First-principles data

Calculations on Ga₈Se₅S₃ (space group Cm) with r2SCAN+D3(BJ) yield an a-axis lattice constant of 32.31 Å, a lattice parameter b of 3.689 Å, a cell length c of 6.383 Å, a mass density of 4.664 g/cm³, an avg. NN distance rNN of 2.385 Å and a lattice angle β of the conventional cell of 101.1 deg.